H interstitial near the o-Hf$_{0.5}$Zr$_{0.5}$O$_{2}$(100)/a-Al$_{2}$O$_{3}$ interface, at a depth of 6.5 Å inside orthorhombic Hf$_{0.5}$Zr$_{0.5}$O$_{2}$ measured from interface 1, with 1 O bond(s) in the +1 charge state and 1 Hf plus 1 Zr bonds in the -1 charge state | HISS (remark: one site in one model; a metastable level in HSE06; the H stays a proton, with its electrons on the stack's own atoms; its depth differs with its charge; the same calculation in HSE06 missed its lab check) | E$_{t}$ − E$_{V}$ (+1/0, o-Hf$_{0.5}$Zr$_{0.5}$O$_{2}$): 6.11 eV | E$_{t}$ − E$_{V}$ (0/-1, o-Hf$_{0.5}$Zr$_{0.5}$O$_{2}$): 3.24 eV
H interstitial near the o-Hf$_{0.5}$Zr$_{0.5}$O$_{2}$(100)/a-SiO$_{2}$ interface, on the a-SiO$_{2}$ side, 1.8 Å from interface 1, bonds: 1 O at charge +1, 1 Si at charge -1 | DFT (r2SCAN) (remark: one site in one model; its depth differs with its charge; the same calculation in HSE06 missed its lab check) | E$_{t}$ − E$_{V}$ (+1/-1, o-Hf$_{0.5}$Zr$_{0.5}$O$_{2}$): 3.22 eV